Computed values

When gaseous NiOCl (name: chlorooxonickel) is calculated with r²SCAN-D4//ωB97X-D3(BJ) (remark: not checked against measurements), the vertical IP is 11.03 eV, the electron affinity at the fixed neutral geometry is 3.21 eV, the adiabatic electron affinity is 3.18 eV and the vertical detachment energy of the anion is 3.29 eV.
When the P21/c monoclinic phase of ZrO₂ with In dopants at 6.25% of cation sites and charge-neutralizing O vacancies at 1.56% of sites (stress-free, one quasi-random Zr30In2O63 cell) is calculated with HSE06 on r²SCAN+rVV10 geometries (remark: not checked against measurements), the energy relative to the polar orthorhombic Pca2_1 phase is -60.2 meV per formula unit.
We ran LC-ωPBE-D3(BJ)/SMD//B3LYP-D4 with no outer waters on the reaction [Cd(H₂O)₇]²⁺ + C₂H₆O₇P₂²⁻ ⇌ [Cd(C₂H₆O₇P₂)(H₂O)₄] + 3 H₂O in aqueous solution (ligand, in any protonation state: 1-hydroxyethane-1,1-diphosphonate) (remark: the same calculation in ωB97M-V/SMD missed its lab check; the method's mean absolute error on like measurements is 8.8 log units) and found that its log10 of the association constant at 25 °C is 16.3.
We ran ωB97X-D3(BJ) on an intermediate of the gas-phase protolysis Pt(CH3)3Cp + HCl → Pt(CH3)2CpCl + CH4 (singlet, whose only reacting bonds are the old Pt-C and the new H-C) and found that its d(Pt–C) for the bond broken by the reaction is 2.45 angstrom, its MBO(Pt–C) for the bond broken during the reaction is 0.39, its d(H–Cl) for the bond broken by the reaction is 2.23 angstrom, its MBO(H–Cl) for the bond broken during the reaction is 0.19, its platinum–chlorine distance for the bond that the reaction forms is 3.34 angstrom and its MBO of the Pt–Cl bond that forms in the reaction is 0.20.